First-principles data

TASK gives NaLiBe2As2 (P-3m1) a hole conductivity effective mass (directional harmonic mean) of 0.359 m₀.
LDA gives Br2ICl (C2/m) a hole conductivity effective mass (directional harmonic mean) of 1.196 m₀, a Voigt–Reuss–Hill shear modulus of 7.82 GPa, a Hill-averaged Young's modulus of 20.34 GPa, a maximum phonon frequency at Γ (simulation cell) of 264.6 cm-1, a mixing energy relative to BrCl and BrI in the Cmcm structure of -14.08 meV per atom and an isotropic Poisson ratio (VRH) of 0.300.
LDA gives BeCd3Se2Te2 (Cmm2) a hole conductivity effective mass (directional harmonic mean) of 0.519 m₀.
AM05+U gives LaScCu2O2Te2 (P4mm) (remark: doubtful) a hole conductivity effective mass (directional harmonic mean) of 0.365 m₀.
PBEsol gives Sr2LuBiO6 (C2/m) (remark: doubtful) a hole conductivity effective mass (directional harmonic mean) of 1.385 m₀.
r2SCAN predicts that LaTaN2S (P4mm) (remark: doubtful: two programs disagree under PBEsol) has a hole conductivity effective mass (directional harmonic mean) of 2.744 m₀.
PBEsol+D3 predicts that MgPb5ZnTe7 (R3m) has a hole conductivity effective mass (directional harmonic mean) of 0.541 m₀.
r2SCAN predicts that K4InIBr4 (I4/m) (remark: doubtful) has a hole conductivity effective mass (directional harmonic mean) of 0.467 m₀.
PBEsol gives CdInPSe (R3m) a hole conductivity effective mass (directional harmonic mean) of 0.110 m₀, a Voigt–Reuss–Hill shear modulus of 23.14 GPa, a Hill-averaged Young's modulus of 61.49 GPa, an elastic stiffness constant C11 of 95.87 GPa and an elastic stiffness constant C12 of 42.76 GPa.
LDA gives KMgCuSe2 (P2/c) a hole conductivity effective mass (directional harmonic mean) of 0.986 m₀.
mBEEF predicts that CsLiAg2Br4 (I222) has a hole conductivity effective mass (directional harmonic mean) of 1.040 m₀.
r²SCAN+D3(BJ) gives Cs2Li4BiSb (Pmm2) (remark: doubtful) a hole conductivity effective mass (directional harmonic mean) of 0.347 m₀.
HSE06 gives Sn2Si2Ge (Cm) a hole conductivity effective mass (directional harmonic mean) of 0.110 m₀ and a mixing energy relative to Sn2Si3 and Sn2Ge3 in the C2/m structure of 4.769 meV per atom.
optB88-vdW gives Y2C3N6 (C2/m) (remark: doubtful) a hole conductivity effective mass (directional harmonic mean) of 1.489 m₀.
r²SCAN+rVV10 predicts that HfSnPtSe5S (P1) (remark: doubtful) has a hole conductivity effective mass (directional harmonic mean) of 0.873 m₀.
WC predicts that MgZnSnO4 (Imma) (remark: doubtful) has a hole conductivity effective mass (directional harmonic mean) of 1.506 m₀.
r2SCAN predicts that Pb4SnS3Se2 (Imm2) (remark: doubtful) has a hole conductivity effective mass (directional harmonic mean) of 0.117 m₀.
PBEsol predicts that BaInO6I (P312) (remark: doubtful) has a hole conductivity effective mass (directional harmonic mean) of 5.424 m₀.
MVS gives In2S2BrI (Pmm2) (remark: doubtful) a hole conductivity effective mass (directional harmonic mean) of 0.661 m₀.
r2SCAN predicts that CaCu2SiO4 (I-42m) (remark: doubtful) has a hole conductivity effective mass (directional harmonic mean) of 2.974 m₀.
LAK gives Sc3In3AlN7 (R3m) a hole conductivity effective mass (directional harmonic mean) of 0.564 m₀.
PBEsol predicts that BaLi4As2 (R-3m) has a hole conductivity effective mass (directional harmonic mean) of 0.378 m₀, a Voigt–Reuss–Hill shear modulus of 29.91 GPa, a Hill-averaged Young's modulus of 70.88 GPa, an elastic stiffness constant C11 of 86.31 GPa and an elastic stiffness constant C12 of 15.73 GPa.
r2SCAN predicts that Cd2Si3GeO10 (P-1) (remark: doubtful) has a hole conductivity effective mass (directional harmonic mean) of 2.942 m₀.
LDA gives K4OCl2 (I4/mmm) a hole conductivity effective mass (directional harmonic mean) of 1.231 m₀.